DFT results

Within vdW-DF-cx, a Br substitutional on Se (Br_Se) (next to 3 Ti) in trigonal TiSnSe4 in P-3m1 (1 in every 16 substituted) is found to have a density of states within about 0.4 eV of the Fermi level of 0.295 states/eV per atom. A Ge substitutional on Si (Ge_Si) (next to 3 Hf, 2 Si and 4 Zr) in monoclinic ZrHfSi2 in P21/m (1 in every 16 substituted) was studied in DFT-PBEsol, where its density of states within about 0.4 eV of the Fermi level equals 0.291 states/eV per atom. tetragonal RhNiAl2 in P4/mmm was studied in DFT-PBEsol, where its density of states within about 0.4 eV of the Fermi level equals 0.413 states/eV per atom. Within vdW-DF-C09, monoclinic NbMoS4 in C2/m (remark: doubtful) is found to have a density of states within about 0.4 eV of the Fermi level of 0.456 states/eV per atom.